Computed values

formula, space group, functional, result
Ag2SbAsO6, Imma, HSE06 hybrid DFT, calculated band-gap energy 1.5 eV
Sc6VTe7I7, #155, r2SCAN+D4, E_form -1.3 eV atom⁻¹
(2 2 1) HfTi2Al surface, #63, r2SCAN meta-GGA, work function 4.0 eV
Zn2PdO4, #91, HSE06 hybrid DFT, calculated minimum direct band gap 3.02 eV; calculated band gap with SOC 2.89 eV